DFT results

Ti$_{6}$Al$_{2}$C (No. 225) by MACE-MPA-0 (machine-learned potential) (remark: without LO-TO splitting) => highest optical phonon frequency at Γ 544 cm-1